Simulation summary

hexagonal BN, O–H complex (O_N–H_i), Cs-symmetric defect with net charge +1, using measured cell parameters / DFT (r2SCAN) / bond length H-B (at the defect, 96-site cell, one k-point) 1.331 Å / mean distance from O to 2 B neighbours (for the defect's O, 96-site cell, one k-point) 1.467 Å / net spin moment 1 μB